Calculated properties

formula	case	method	remark	energy of mixing from BN and BP as such sheets [meV/atom]
B4PN3	sheet	LDA	doubtful: the cell and its end members may not have kept one structure	372.8
B4P3N	sheet	PET-MAD-S 1.6 (machine-learned potential)	doubtful: the cell and its end members may not have kept one structure	269.4